{"compound": "Hf2ZrS3Se3", "space_group": "No. 156", "system": "under an applied pressure of 2 GPa", "method": "DD-PBE0", "calculated smallest direct gap [eV]": 1.456}
{"compound": "ZrTi4HfN6", "space_group": "No. 156", "method": "r²SCAN", "density [g/cm³]": 7.334, "mean distance to the nearest neighbour [Å]": 2.158, "lattice constant a [Å]": 3.081, "lattice constant c [Å]": 15.02, "mean distance from the Hf site to its 6 nearest neighbours [Å]": 2.213}
{"compound": "Pb6Se5", "space_group": "No. 12", "method": "PBEsol", "transverse speed of sound in a polycrystal [km/s]": 1.411, "elastic Debye temperature [K]": 152.3}
{"compound": "Pt3Cd", "space_group": "No. 221", "system": "+1.6% (001) biaxial strain", "method": "HSE06", "density of states within about 0.2 eV of the Fermi level [states/eV per atom]": 0.725, "mean Fermi velocity [10⁵ m/s]": 5.329, "energy relative to the unstrained cell [meV/atom]": 4.121, "mean in-plane stress, positive in tension [GPa]": 2.118}